Crystal, System, Functional, Remark, "Domain wall (DW) width (shear type, Frenkel-Kontorova estimate) [nm]"
an antiparallel bilayer of HfS2 sliding from AbC AcB to AbC BaC stacking, "at +4% biaxial strain, sites lettered from the bottom, anions in capitals", rev-vdW-DF2, the same calculation in r2SCAN+rVV10 missed its lab check; sensitive to the choice of valence shells, 4.56